First-principles data

At the optB88-vdW level, padmaite (PdBiSe) shows a mean atomic volume of 24 Å³ per atom.

According to MS-PBEl, Zr2Pt2Ga in C2/c (remark: doubtful: it includes the strain energy of another functional's geometry) has a formation enthalpy of -1.0 eV/atom.

At the rev-vdW-DF2 level, W2Fe3Si in P6_3/mmc shows a near-Fermi-level density of states (DOS, window half-width ≈ 0.4 eV) of 1.139 states/eV per atom, a spin polarization near EF of -28.68 % and a maximum local spin moment of 1.277 Bohr magnetons.

At the r2SCAN meta-GGA level, Ta2MoGa2 (100) in P4/mbm (10.0 Å thick film) shows a surface energy γ of 2.7 J m⁻².

At the HSE06 hybrid DFT level, S substituting for O (site 4 of 4) in BaH2O7Br2 in C2/c (1 in 14) shows a computed largest spacing between adjacent energy levels near the Fermi level of 4.466 eV and a computed electronic gap between occupied and empty levels of 4.466 eV.

According to HSE06 hybrid DFT, the point defect Si_B (site 1 of 2) in GaB4P5 in Imm2 (1/12 substitution) (remark: doubtful: the cell isn't fully relaxed) has a substitutional energy of 1.7 eV.

At the WC level, the (010) surface of Pt5Cu in Cmmm (17.4 Å film) shows a computed band gap Eg of 0.0 eV.

According to vdW-DF-C09, the point defect Ni_Si^{0} in Y2NiAl4Si2 in I4/mmm (36-atom host supercell, chemical potentials taken from the elemental phases) (remark: doubtful: it includes the strain energy of another functional's geometry) has an E_form of 0.3 eV.

At the r²SCAN+rVV10 level, Mo4Cr3 (100) in I4/mmm (6.0 Å thick film) shows a surface energy γ of 3.7 J m⁻².

At the HSE12s level, the point defect Ir_Fe in Fe in Fm-3m (1/27 substitution) shows a near-Fermi-level density of states (DOS, window half-width ≈ 0.4 eV) of 0.443 states/eV per atom, a spin polarization near EF of -63.67 % and a maximum local spin moment of 3.442 Bohr magnetons.

According to r²SCAN+SOC, the (110) surface of MgTi2Nb in P4/mmm (11.7 Å film) has a workfunction of 4.3 eV.

According to r2SCAN meta-GGA, a vanadium-for-titanium substitution in ZrTi2Mo in P4/mmm (1/16 substitution) has a substitutional energy of 0.1 eV.

At the r2SCAN meta-GGA level, Cs2AgBi in Cmcm shows a computed band gap Eg of 1.2 eV.

At the r2SCAN meta-GGA level, MgCuSb in Pnma shows a unit-cell parameter a of 7.325 angstrom, a lattice parameter b of 4.271 angstrom and a lattice parameter c of 7.490 angstrom.

At the r2SCAN meta-GGA level, ZrGaAl in Pnma shows a near-Fermi-level density of states (DOS, window half-width ≈ 0.4 eV) of 0.267 states/eV per atom.

According to HSE06 hybrid DFT, Mg4Rh5Ge (110) in P4/mmm (6.5 Å thick film) has a workfunction of 4.3 eV.

According to DFT (PBEsol), Ba2MoO4 (001) in I4/mmm (13.5 Å thick film) has a near-Fermi-level density of states (DOS, window half-width ≈ 0.2 eV) of 0.436 states/eV per atom.

At the r²SCAN+rVV10 level, MnBiS2Cl (010) in Pnma (7.7 Å thick film) (remark: not the ground state; doubtful: it includes the strain energy of another functional's geometry) shows a surface energy γ of 0.5 J m⁻².

At the HSE06 hybrid DFT level, TaMn4Al3 (110) in P4/mmm (10.6 Å thick film) shows a workfunction of 4.4 eV.

At the r2SCAN meta-GGA level, YScFe2CGe2 in Cm (remark: without LO-TO splitting) shows a maximum zone-center phonon frequency (no LO-TO splitting) of 912 cm⁻¹.

At the AM05 level, Y9Al3SO2 in P-3m1 shows a near-Fermi-level density of states (DOS, window half-width ≈ 0.4 eV) of 0.611 states/eV per atom.

At the r²SCAN+SOC level, Rb2NaP in P6_3/mmc shows a conduction-band effective mass of 0.17 mₑ.

At the DFT (PBEsol) level, a neutral W vacancy in NbWCrMn in F-43m (32-atom cell) shows a near-Fermi-level density of states (DOS, window half-width ≈ 0.4 eV) of 0.779 states/eV per atom, a total spin magnetic moment of the cell of 0.022 Bohr magnetons, a maximum local spin moment of 0.002 Bohr magnetons and a spin polarization near EF of -0.67 %.

At the DFT (PBEsol) level, Ca2PtAu in P2_1/m shows a formation enthalpy of -0.8 eV/atom.